Simulation summary

With DFT (PBE), we obtain for Cs2BrI in P4/mmm a lattice constant a of 4.523 Å, a lattice constant c of 9.065 Å, a density of 4.232 g/cm³, a mean distance to the nearest neighbour of 3.889 Å, a shortest distance from Br to its first shell of neighbours of 3.857 Å and a longest distance from Br to its first shell of neighbours of 3.857 Å.

With DFT (PBE), we obtain for ZrHfN2 in C2/m (-3% uniaxial strain along [001]) a lattice constant a of 12.23 Å, a lattice constant b of 3.202 Å, a lattice constant c of 5.338 Å, a density of 10.52 g/cm³, a mean distance to the nearest neighbour of 2.241 Å and a shortest distance from N to its first shell of neighbours of 2.233 Å.

Calculations on TaGeSi in Fdd2 (+0.5% uniaxial strain along [100]) with r2SCAN meta-GGA yield a lattice constant a of 4.890 Å, a lattice constant b of 8.688 Å, a lattice constant c of 8.725 Å, a density of 10.10 g/cm³, a mean distance to the nearest neighbour of 2.567 Å and a shortest distance from Si to its first shell of neighbours of 2.535 Å.

Calculations on NiFe2Sm in R-3m with DFT (PBE) yield a lattice constant a of 5.041 Å and a lattice constant c of 25.38 Å.

With DFT (PBE), we obtain for W2MoSi6 in C222 (+0.8% biaxial strain in the (100) plane) a lattice constant a of 4.598 Å, a lattice constant b of 8.068 Å, a lattice constant c of 6.690 Å, a density of 8.459 g/cm³, a mean distance to the nearest neighbour of 2.589 Å and a shortest distance from Mo to its first shell of neighbours of 2.597 Å.

Calculations on BiMnPbO5 in C2/m with PBE+U yield a lattice constant a of 13.36 Å, a lattice constant b of 5.564 Å, a lattice constant c of 7.207 Å and a β of the conventional cell of 111.7 °.

With DFT (PBEsol), we obtain for La-123 (La-123) a lattice constant a of 3.858 Å, a lattice constant b of 3.909 Å, a lattice constant c of 11.67 Å, a density of 6.758 g/cm³, a mean distance to the nearest neighbour of 2.095 Å and a shortest distance from La to its first shell of neighbours of 2.485 Å. Experiment gives Ba2LaCu3O7 (Pmmm) a = 3.923, c = 11.782 Å (La-123 structure, X-ray diffraction, on the paper's own axes).

Calculations on Pb2GeS3 in P-3m1 (+1.2% biaxial strain in the (0001) plane) with DFT (PBEsol) yield a lattice constant a of 4.073 Å, a lattice constant c of 9.852 Å, a density of 6.841 g/cm³, a mean distance to the nearest neighbour of 2.839 Å, a shortest distance from Ge to its first shell of neighbours of 2.745 Å and a longest distance from Ge to its first shell of neighbours of 2.745 Å.

With DFT-LDA, we obtain for Al4AgNi2Ru in P4/mmm a lattice constant a of 4.142 Å, a lattice constant c of 5.965 Å, a density of 7.048 g/cm³ and a mean distance to the nearest neighbour of 2.533 Å.

With DFT (PBE), we obtain for Zr3HfS8 in I-42m (at 0.5 GPa) a lattice constant a of 6.232 Å, a lattice constant c of 12.84 Å, a density of 4.718 g/cm³, a mean distance to the nearest neighbour of 2.515 Å, a shortest distance from S to its first shell of neighbours of 2.449 Å and a longest distance from S to its first shell of neighbours of 2.737 Å.

Calculations on willemite-II silicon nitride with DFT (PBEsol) yield a lattice constant a of 6.457 Å, a density of 3.462 g/cm³ and a mean distance to the nearest neighbour of 1.748 Å. Experiment gives Si3N4 (P63/m) a density of 3.2 g/cm³ (ceramic, hot-pressed, >95% Si3N4).

Calculations on B2 nickel monoaluminide (at 8 GPa) with DFT (PBEsol) yield a lattice constant a of 2.823 Å, a density of 6.326 g/cm³, a mean distance to the nearest neighbour of 2.444 Å, a shortest distance from Ni to its first shell of neighbours of 2.444 Å, a longest distance from Ni to its first shell of neighbours of 2.444 Å and a change in volume of -4.138 %. In experiments on NiAl (B2, Pm-3m) at ambient pressure, the density is 5.9 g/cm³. In experiments on NiAl (Pm-3m) at ambient pressure, a = 2.887 Å (298 K).